First-principles data

Calculations on the gas-phase reaction Zn(acac)2(py) → Zn(acac)2 + pyridine (acac: acetylacetonato, py: pyridine) with a collision-limit estimate on ωB97M-V//PBE0-D3(BJ) (remark: not checked against measurements) yield an upper-bound log10 k(p→∞) at 200 °C, with k in s⁻¹ of 13.0.
With DFT-r2SCAN, we obtain for an In atom (bonded to 6 O; 3.74 Å from the defect) at an O vacancy (charge +2; the missing O was bonded to 4 In; nearest metals In at 2.1 Å, In at 2.4 Å, In at 2.5 Å, In at 2.6 Å and Zn at 3.7 Å) in amorphous In-Ga-Zn-O (In:Ga:Zn = 5:1:3) (remark: not checked against measurements; a learned potential made the glass; without the cell's charged background, about 0.2 eV higher per unit of positive charge; with the core hole its sign may differ) an In 1s XPS binding energy shift (initial-state approximation) referenced to the mean of all In sites in the defect-free film of -0.01 eV and an initial-state In 1s core-level binding energy shift relative to the same atom in the defect-free structure of -0.06 eV.
With r2SCAN-D4//PBE0-D3(BJ), we obtain for the gas-phase reaction GeH3(OtBu) → GeH3(OH) + Me2C=CH2 (remark: not checked against measurements) an enthalpy of activation, ΔH‡, at T = 298 K for one step of 215.8 kJ/mol.
Calculations on the product complex of the gas-phase ligand exchange TiBr4 + Al(N(CH3)2)3 → Ti(N(CH3)2)Br3 + Al(N(CH3)2)2Br (singlet) with ωB97X-D3(BJ) yield an entropy with respect to the infinitely separated reactants (298 K, 1 bar) of -209.2 J/(mol K), an additional inter-reactant Ti–N bond distance of 2.12 Å, a Ti-N MBO (additional reactant–reactant bond) of 0.68 and a Hirshfeld partial charge summed over the first reactant's atoms of -0.20 e.